DFT results

- Al1 Cu3 Te4 in I-42m: LDA (remark: doubtful: it includes the strain energy of another functional's geometry) formation enthalpy -0.14 eV per atom
- Al4 As4 Cd1 S1 in Cm: r2SCAN volume 23.3 A^3/atom
- Pt1 S2 Se4 Ta2, substitutional P impurity at the Se site (3-fold site) in a sheet, 12.5% P: AM05 average DOS within approximately ±0.4 eV of the Fermi level 0.259 states/eV per atom
- Al5 Co1 Ni1 Ti1 in I4mm: r2SCAN density 4.600 g/cm^3, mean nearest-neighbour (NN) spacing 2.483 Å, mean interatomic distance between nickel and its 12 nearest neighbouring atoms 2.564 Å, mean interatomic distance between cobalt and its 12 nearest neighbouring atoms 2.564 Å
- Ge1 Sc2 Te1(11-20) in P6_3/mmc, 4.0 Å film: r2SCAN+rVV10 conduction band minimum below the vacuum level 4.48 eV
- Ti3WRu4 in R-3m, (11-20) surface, 10.8 Å film: HSE12s electron work function 4.70 eV
- Au1 K1 O2(100) in Cmcm, 6.5 Å film: r2SCAN+D4 surface energy per unit area 0.32 J m-2
- At2 Cl2 Cs2 Sn1 in I4/mmm, substitutional F impurity at the Cl site, 1 in 10: r2SCAN calculated largest Eg near the Fermi energy 1.841 eV, calculated electronic gap between occupied and empty levels 1.841 eV
- Nb1 Si2 Ta2(100) in P4/mbm, 10.0 Å film: r2SCAN average DOS within approximately ±0.2 eV of the Fermi level 0.594 states/eV per atom
- Co3 Ir1 Ru1(010) in Imm2, 3.5 Å film: PBEsol electron work function 4.98 eV
- elpasolite K2NaCrF6(110), 11.7 Å film: PBEsol E_vac − E_VBM 4.38 eV
- Ag1 Pt1 Y1(010) in Cmcm, 9.5 Å film: BEEF-vdW calculated bandgap 0.00 eV
- BaFe2Se4 in I4/m: PBEsol (remark: not the ground state; doubtful) formation enthalpy -0.72 eV per atom
- wadsleyite (Mg2SiO4) in Imma, substitutional Bi impurity at the Mg site (site 1 of 3), 1 in 8: MS-PBEl total magnetization of the cell 0.999 μB, max. atomic spin moment ms 0.374 μB
- Cu2 Mg1 O8 P2 in C2, neutral Cu vacancy (site 1 of 2), 52-atom cell: HSE06 (remark: doubtful: the moment doesn't fit the electron count, so bands are partly filled on this k-mesh) calculated largest Eg near the Fermi energy 1.937 eV, calculated electronic gap between occupied and empty levels 0.000 eV, total magnetization of the cell 5.5 μB, max. atomic spin moment ms 0.827 μB
- Al2 Ge2 Tb1 in P-3m1: HSE06 (remark: doubtful: the run may have ended in a false, metastable or unconverged electronic or spin state) average DOS within approximately ±0.2 eV of the Fermi level 0.785 states/eV per atom, degree of spin polarisation around EF -75.35 %
- Hf6O in C2/m: r2SCAN unit cell dimension a 5.554 Å, unit-cell parameter b 9.617 Å, cell length c 5.100 Å
- 1T-NbS2 in P-3m1, substitutional Pd impurity at the Nb site, 1 in 9: GFN1-xTB (tight binding) (remark: doubtful: it relaxed to a cell whose proportions differ from the given one's by over 8%) average DOS within approximately ±0.4 eV of the Fermi level 0.882 states/eV per atom
- Al2 Ga2 N1 P3 in P1, neutral Ga on the P site (site 2 of 3), 32-atom cell: HSE06 calculated largest Eg near the Fermi energy 0.352 eV, calculated electronic gap between occupied and empty levels 0.352 eV
- Au1 I4 O12 Rb1 in P1, neutral native Au interstitial, 36-atom cell: HSE06 maximum change in position of a host atom 0.468 Å
- Mn1 Se4 Sn1 in C2/m, neutral Se vacancy (next to 2 Mn and 1 Sn), 36-atom cell: LDA average DOS within approximately ±0.4 eV of the Fermi level 0.360 states/eV per atom, degree of spin polarisation around EF -4.05 %, total magnetization of the cell 18.03 μB, max. atomic spin moment ms 3.357 μB
- Mo3 V5 in P4/mmm, substitutional Nb impurity at the Mo site (site 2 of 2), 1 in 12: PBEsol average DOS within approximately ±0.4 eV of the Fermi level 1.126 states/eV per atom
- Nb1 W8(100) in I4/mmm, 19.0 Å film: r2SCAN+SOC calculated bandgap 0.00 eV
- Cu2 S3 Si1(110) in Cmc2_1, 10.9 Å film: r2SCAN+D4 E_vac − E_VBM 5.39 eV